Compound, Space group, Method, Result
orthorhombic Li2PdPt, #44, DFT (PBEsol), phonon-limited resistivity at 300 K along the best direction 2.85 μΩ cm; ratio of the highest to the lowest resistivity by direction 4.26; resistivity at 300 K of a square wire 8 nm wide 6.9 μΩ cm
hexagonal ZrAuGa, #187, DFT (r2SCAN), density 10.70 g/cm³; energy above competing phases -38 meV/atom; cohesive energy 4.66 eV/atom; states at Fermi level 0.30 per eV per atom
double perovskite Ba2CdTeO6, -, r2SCAN+rVV10, net magnetic moment 0.00 μB per atom
rhombohedral Zn2AsPSe6, #146, hybrid DFT (HSE06), calculated band gap 1.95 eV
orthorhombic LuPtSn, #62, DFT (r2SCAN), volume 21.1 Å³ per atom
rhombohedral sodium iodate, #161, G0W0@r2SCAN (with r2SCAN's spin-orbit coupling added), calculated least direct gap by G0W0 with spin-orbit coupling 4.90 eV; calculated excess of the least direct gap over the band gap by G0W0 with spin-orbit coupling 0.00 eV
orthorhombic Mg4AuHg, #26, DFT (r2SCAN), share of sunlight that a flat surface absorbs 21 %; plasmonic quality −ε1/ε2 at 633 nm 1.10; reflectance at 633 nm 77 %; transmittance of daylight through a film 10 nm thick 21 %; contrast of the reflectance between polarisations at 633 nm 4 points; ratio of the second-greatest to the greatest of the three principal plasma energies 0.91
AlCl3O3, P63/m, r2SCAN+D4, formation energy -1.02 eV per atom